dielectric-dependent range-separated hybrid r2SCAN predicts that free-standing 2H-WS2 monolayer with an Ni interstitial inside the layer has a most stable charge with Fermi level in mid gap of 0.00 e, a highest stable charge of 1 e and a lowest stable charge of 0.00 e.

HSE gives the Ta_Mo defect in freestanding single-layer 2H-MoS2 at +4% biaxial strain a most stable charge with Fermi level in mid gap of -1 e, a highest stable charge of 0.00 e and a lowest stable charge of -1 e.

rev-vdW-DF2 predicts that substitutional defect Fe_Se in an unsupported 2H-WSe2 sheet one monolayer thick has a most stable charge with Fermi level in mid gap of 0.00 e.